elementary step Ti(CH$_{3}$)$_{2}$* + * → Ti(CH$_{2}$)(CH$_{3}$)* + H* on Al$_{3}$Ti(110) with Al termination / harmonic transition-state theory on RPBE//rev-vdW-DF2 (remark: the barrier may be too low, as DFT didn't follow the whole path) / lg(k$_{fwd}$/s⁻¹) at 200 °C: 5.3 / lg(k$_{fwd}$/s⁻¹) at 300 °C: 6.6 / lg(k$_{fwd}$/s⁻¹) at 400 °C: 7.6 / log10 of the backward rate constant in site⁻¹ s⁻¹ at 300 °C and unit coverages: 9.9
Sc/1H-NbS$_{2}$ free-standing monolayer with one S2 double vacancy, both S atoms of a column removed (one Sc atom) / RPBE on rev-vdW-DF2 geometries (remark: the same calculation in r2SCAN+rVV10 missed its lab check) / energy of the transition state for crossing the sheet, with the free atom as zero: -3.63 eV / energy of the penetration transition state referenced to the adatom on the pristine sheet: 2.52 eV